Computed values

Ir3Rh5Sn4 (space group Pm) by HSEsol+SOC (remark: doubtful: it includes the strain energy of another functional's geometry) → mixing enthalpy with respect to Pnma Rh2Sn and Pnma Ir2Sn -1.164 meV per atom
orthorhombic IrRhSn (space group Pnma, orthorhombic) by SCAN (remark: doubtful: it includes the strain energy of another functional's geometry) → mixing enthalpy with respect to Pnma Rh2Sn and Pnma Ir2Sn -3.286 meV per atom